DFT results

compound & system & functional & remark & mean electrostatic potential at the upper layer's atoms minus the lower's [mV] \\
\hline
AbC AcB antiparallel stacking of bilayer CdI2-type CaBr2 & stacking written from the bottom layer up, anion sites capitalized & HSE06 on r2SCAN+rVV10 geometries & not checked against measurements & -36.0 \\